Simulation summary

amorphous indium gallium zinc oxide with an atomic ratio of In:Ga:Zn = 4:1:1, O atom (neighbours Ga at 1.86 Å (which has 4 O), In at 2.06 Å (6 O), In at 2.17 Å (6 O); 3.73 Å from the defect) at an O vacancy with one H 4.1 Å away (charge -1; as H on metal; the missing O was bonded to 3 In and 1 Ga; the metals nearest to the vacant site are In at 1.6 Å, In at 1.7 Å, In at 2.5 Å, In at 3.3 Å and In at 3.4 Å) by r2SCAN ΔSCF (remark: not checked against measurements; a learned potential made the glass; it may ionize in a larger cell; metals trap two of the electrons, and in HSE06 such forms are almost never as stable as charge +1; without the cell's charged background, about 0.2 eV higher per unit of positive charge) → O 1s core-level binding energy shift relative to the O average in the defect-free film -0.40 eV
amorphous Ga-Zn oxide (Ga:Zn = 2:1), Ga atom (bonded to 4 O; 3.74 Å from the defect) at interstitial H (charge +1; as a hydroxyl; nearest metals Zn at 2.4 Å, Zn at 2.5 Å, Ga at 2.6 Å, Zn at 2.7 Å and Ga at 3.0 Å) by LAK on r2SCAN geometries (remark: such values missed their lab check; a learned potential made the glass; includes a lasting rearrangement of the glass) → quadrupole interaction constant C_Q of the ⁷¹Ga nucleus 15.5 MHz
clean TiN(100) surface, C atom (in CH3O; bonded to 3 H and O) of the adsorbed product of the step MeOH → OMe* + H* (MeOH dissociates at a bond to H), surface coverage 0.86 nm⁻² by r2SCAN+rVV10 (remark: the program warned about the relaxation's electronic state; the product may have lower forms) → length of the shortest carbon–hydrogen bond 1.09 angstrom, longest C-H bond distance 1.10 angstrom, C–O bond length 1.39 angstrom, height relative to the topmost heavy atom of the surface before adsorption 2.9 angstrom
inverse spinel zinc orthostannate (P4<sub>1</sub>22), Ti<sub>Zn</sub>, site 4a, first coordination shell 6 × O, average site–O distance 2.13 Å by DD-RSH-CAM (remark: a further charge may be stable; this method missed its lab check) → highest thermodynamically stable charge state 2 e
monoclinic hafnium oxide (P2<sub>1</sub>/c), Al<sub>Hf</sub>-Cu<sub>i</sub> complex, charge +2, atom: Al with 6 O at 1.84 to 2.19 Å and 1 Cu at 2.52 Å, part of the defect by PBEsol ΔSCF on r2SCAN geometries (remark: such values missed their lab check, which had only other elements) → Al 2p core-level shift with respect to Al_Hf in the -1 charge state 0.58 eV
amorphous indium gallium zinc oxide with an atomic ratio of In:Ga:Zn = 10:1:1, O atom (bonded to 3 In; 3.61 Å from the defect) at an O vacancy (charge +2; the missing O was bonded to 2 In and 1 Ga; nearest metals Ga at 1.3 Å, In at 2.4 Å, In at 2.5 Å, Zn at 2.9 Å and In at 3.3 Å) by LAK on r2SCAN geometries (remark: such values missed their lab check; a learned potential made the glass; includes a lasting rearrangement of the glass) → ¹⁷O quadrupole coupling constant (C_Q) 3.14 MHz
amorphous In-Zn oxide (In:Zn = 2:1), In atom (with a share of the trapped electrons; neighbours O at 2.16, 2.17 and 2.19 Å; H at 1.91 Å; nearest metal In at 2.91 Å; 1.56 Å from the defect) at an O vacancy with one H 2.5 Å away (charge -1; as H on metal; the missing O was bonded to 4 In; the metals nearest to the vacant site are In at 1.6 Å, In at 1.9 Å, In at 2.4 Å, In at 2.6 Å and Zn at 3.6 Å) by r2SCAN (remark: a learned potential made the glass; it may ionize in a larger cell; metals trap two of the electrons, and in HSE06 such forms are almost never as stable as charge +1) → number of s electrons gained within the atom's sphere on introducing the defect 0.11
molybdenite (molybdenum disulfide) (P6<sub>3</sub>/mmc), F<sub>S</sub>-Ti<sub>Mo</sub> complex, 2H polytype, at the measured lattice, charge -1, atom: S with 1 Ti at 2.39 Å and 2 Mo at 2.41 to 2.42 Å, 2.4 Å from the defect by PBEsol ΔSCF on r2SCAN geometries (remark: such values missed their lab check, which had only other elements) → S 2p core-level shift (CLS) referenced to the ideal bulk crystal -0.88 eV
α-quartz germanium dioxide (P3<sub>1</sub>21), Fe<sub>i</sub> diffusion, path: the lowest for long-range travel along one line, charge +2 by PBEsol (remark: a rival form or path lies close; the supercell may bias an open shell's anisotropy; not checked against measurements) → biaxial strain sensitivity of the activation energy for migration, (001) plane, tension positive -37 meV/%, min. dE_m/dε over orientations (uniaxial stress ∥ [100], tensile ε > 0) -30 meV/%, maximum strain derivative of the migration barrier over orientations, uniaxial stress along [100] (tensile strain positive) 19 meV/%
SiO<sub>2</sub>(101) (α-cristobalite, single SiOH: 4.9 nm⁻²), N atom (in a molecule with no bond to the surface; bonded to 2 H and C; accepting an H bond from O) of intact adsorbed ethylenediamine, surface coverage 0.61 nm⁻² by PBEsol ΔSCF on r2SCAN+rVV10 geometries (remark: not checked against measurements) → core-level N 1s binding-energy shift (relative to N bonded to 2 H and C in gaseous ethylenediamine, a mean over 2 such atoms) 1.10 eV
anatase-type TiO<sub>2</sub> with a clean exposed (101) plane, ordered monolayer of the thiol C7H8S (R-SH → RS* + H*, R = benzyl, H* on a surface anion), grafting density 2.58 molecules/nm², 1 per simulation cell by rev-vdW-DF2 (remark: not checked against measurements; protons moved, so the layer isn't quite the equation's product) → reaction energy per molecule relative to the uncoated surface and gas-phase molecules (negative = favorable) -1.18 eV, areal reaction energy ΔE/A (uncoated surface and gas as reference, ΔE < 0 favorable) -3.1 eV/nm²
subsurface interstitial P under the Mo(110) surface, 1.8 P atoms/nm², most stable site 2.15 to 4.3 Å deep by rev-vdW-DF2 (remark: in this small cell a structure with slid planes lies lower) → h_P above the clean-surface top atomic plane -4.25 angstrom, distance between P and the closest Mo atom 2.14 angstrom, q<sub>Bader</sub>(P) -0.81 e